Simulation summary

Compound & Space group & Theory & Remark & Net moment [μB/atom] \\
\hline
Hf3RuSi3 & Cmcm & r2SCAN meta-GGA & - & 0.0 \\
CdF$_{6}$HgK$_{2}$ & P2$_{1}$/c, #14 & r²SCAN+rVV10 & - & 0.0 \\
Ag2MgSiTe4 & I-42m & r²SCAN+rVV10 & - & 0.0 \\
F$_{5}$GaZn & C2/c, #15 & HSEsol & - & 0.0 \\
Ag$_{4}$O$_{12}$Sn$_{3}$Zn$_{4}$ & R3m, #160 & HSE06 hybrid DFT & - & 0.0 \\
CoSc$_{2}$Si$_{2}$ & C2/m, #12 & r2SCAN meta-GGA & the magnetic order is undecided & 0.1 \\
KO$_{5}$SeV & P2$_{1}$, #4 & r2SCAN meta-GGA & - & 0.0 \\
In$_{2}$Se$_{2}$Te & R-3m, #166 & r²SCAN+rVV10 & - & 0.0 \\